We ran r2SCAN+U on CeOCl (cerium oxychloride) (space group #129) and found that its field gradient Vzz (O) is -0.29 ×10²¹ V/m², its field gradient's asymmetry (O) is 0.10, its quadrupole coupling size (O) is 0.182 MHz, its highest NQR line (O) is 0.054 MHz, its field gradient Vzz (Cl) is -0.72 ×10²¹ V/m² and its field gradient's asymmetry (Cl) is 0.56.
When Rb2YPuSe4 (space group P2/m) is calculated with r2SCAN+rVV10, the nearest neighbours (Y–Se) is 2.88 Å, the nearest neighbours (Pu–Se) is 2.93 Å and the nearest neighbours (Rb–Se) is 3.39 Å.
When Ca3AuZn8 (space group R3m) is calculated with r²SCAN, the states at the Fermi level per eV per atom of its element (Ca 3d) is 0.52, the states at the Fermi level per eV per atom of its element (Au 5d) is 0.059 and the states at the Fermi level per eV per atom of its element (Zn 3d) is 0.008.
We ran HSE06 on KIn2NpI6 (space group R3) and found that its computed least direct gap is 3.00 eV.